1. In2GaAs2Sb [Cm, #8], (010) slab, 8.6 Å thick film: DFT (PBEsol) CBM depth below vacuum 3.88 eV
2. rock-salt HfN, (001) slab, 11.3 Å thick film: DFT (PBEsol) ⟨d_NN⟩ 2.207 Å, distance between the top and bottom atomic planes of the slab 9.153 Å, shortest interatomic distance d_min 2.148 Å
3. LiNbO3-type MnSnO3, point defect Ga(Sn), 1 out of 8: r2SCAN meta-GGA (remark: doubtful) DOS within ~0.4 eV of E_F 0.160 states/eV per atom, spin polarisation in the vicinity of the Fermi level -6.51 %
4. K3P [P63/mmc], (10-11) surface, 8.9 Å film: r2SCAN meta-GGA (remark: doubtful: it includes the strain energy of another functional's geometry) surface formation energy 0.30 J/m2
5. Sn2SiHfO8 [Pmmm, #47]: DFT (PBEsol) directionally averaged hole effective mass (harmonic mean) 1.999 m_0
6. GaB4N5 [R3m, #160], point defect C(N) (site 1 of 5), with 6.67% carbon: r2SCAN meta-GGA lattice parameter along the a axis 2.675 Å, c-axis lattice parameter 33.59 Å, average distance from the dopant site to its nearest neighbor 1.547 Å, ΔV_atom/V_atom 0.275 %
7. L21-TiNi2Al, neutral point defect V(Ti), supercell size: 32 atoms, reference: pure elements: DFT (PBE) formation energy E_f 2.64 eV
8. LiAg3 [I4/mmm, #139]: WC DOS within ~0.4 eV of E_F 0.278 states/eV per atom